Simulation summary

## Si-O bond breaking by HF(aq) in SiO2 modeled as a SiF3-OSiH3 cluster, 2 extra explicit H2O, [etchant] = 1 M, associative pathway
DLPNO-CCSD(T)/CBS//B3LYP-D4 plus ωB97M-V/SMD solvation results
remark: this method missed its lab check; the change with temperature is unreliable
log10 of the reaction rate per bond in 1/s from the Eyring equation at 80 °C with 1 M etchant: 2.6

## InP, migration of the tin interstitial, path: the lowest for long-range travel, charge 0
GGA-PBEsol results
remark: a rival form or path lies close; the same calculation in r2SCAN missed its lab check
migration volume (positive if pressure raises the barrier): 0.4 Å3
rate of change of the diffusion barrier with equibiaxial tensile strain in the (001) plane, lowest value over orientations: -44 meV/%
strain derivative of the migration barrier for biaxial strain in the (001) plane (tensile positive), maximum over orientations: 19 meV/%
minimum strain derivative of the migration barrier over orientations, uniaxial stress along [110] (tensile strain positive): -42 meV/%
maximum strain derivative of the migration barrier over orientations, uniaxial stress along [110] (tensile strain positive): 10 meV/%

## Pb in Fm-3m, (111) cleavage
r²SCAN results
remark: this method missed its lab check; leaves out plastic flow and lattice trapping
minimum Griffith mode-I fracture toughness over crack-front directions: 0.146 MPa m^0.5
mode I critical stress intensity factor from the Griffith criterion, maximized over crack-front directions: 0.151 MPa m^0.5

## reactant complex of the gas-phase abstraction TiCpCl3 + GeH3 → TiCpCl2 + GeH3Cl, S = 1/2
ωB97M-V//ωB97X-D3(BJ) results
remark: not checked against measurements
relative enthalpy at 298 K (vs. separated reactants): -7.2 kJ/mol